{"formula": "amorphous InGaZnO4", "case": "O atom (bonded to 2 Ga and 1 Zn; 3.94 Å from the defect) at an O vacancy (charge 0; the missing O was bonded to 3 In and 1 Zn; nearest metals In at 1.5 Å, In at 2.0 Å, In at 2.4 Å, Zn at 2.5 Å and Zn at 3.1 Å)", "xc": "HSE06 on r²SCAN geometries", "remark": "such values missed their lab check; a learned potential made the glass", "C_Q(¹⁷O) [MHz]": 3.76}